{"compound": "bare Ta(110) slab", "system": "surface Ta atom (bonded to 10 Ta, and to O and 2 C of the adsorbate; 0.1 Å above the adsorbate-free surface's top heavy atom) beside intact adsorbed acetylacetone (enol), θ = 0.81 nm⁻²", "method": "r2SCAN+rVV10", "smallest bonded Ta–Ta distance [Å]": 2.86, "maximum bond distance r_max(Ta–Ta) [Å]": 3.37, "Ta(surface)-O(adsorbate) bond distance [Å]": 2.24, "length of the shortest tantalum–carbon bond to the adsorbate [Å]": 2.30, "longest Ta–C bond length to the adsorbate [Å]": 2.39}